Computed values

Formula; Symmetry; Case; Theory; Result
ScMnNi4In2; R-3m; +1.5% biaxial strain in the (0001) plane; DFT (PBE); "density of states within about 0.2 eV of the Fermi level 0.630 states/eV per atom; spin polarisation near the Fermi level -22.52 %; largest spin moment on one atom 3.653 μB; energy relative to the unstrained cell 4.942 meV/atom; mean in-plane stress, positive in tension 3.568 GPa"
Al₆NbTi; No. 12; (100) in-plane biaxial strain of -1%; WC; density of states within about 0.2 eV of the Fermi level 0.305 states/eV per atom
B1 silicon carbide; -; -; DFT (PBE); "density of states within about 0.2 eV of the Fermi level 0.151 states/eV per atom; mean Fermi velocity 5.056 10⁵ m/s; energy relative to the zinc blende structure 742.5 meV/atom"
InSc₂; No. 194; under biaxial strain of -3.6% in the (101̄0) plane, other dimensions fixed; DFT (PBEsol); "density of states within about 0.2 eV of the Fermi level 1.329 states/eV per atom; energy relative to the unstrained cell 33.56 meV/atom; mean in-plane stress, positive in tension -7.183 GPa"
NbW₂Ta₂C₅; No. 5; under an applied pressure of 8 GPa; DFT (PBE); density of states within about 0.2 eV of the Fermi level 0.567 states/eV per atom
ZrTaCN; No. 160; in the TaNbCN lattice; DFT (PBE); "density of states within about 0.2 eV of the Fermi level 0.276 states/eV per atom; mean Fermi velocity 8.251 10⁵ m/s"
VTaS₅; No. 6; under an applied pressure of 9 GPa; DFT (PBEsol); density of states within about 0.2 eV of the Fermi level 0.487 states/eV per atom
cubic PbVO3; Pm-3m; -; optB88-vdW; "density of states within about 0.2 eV of the Fermi level 0.394 states/eV per atom; spin polarisation near the Fermi level 19.35 %; largest spin moment on one atom 0.349 μB"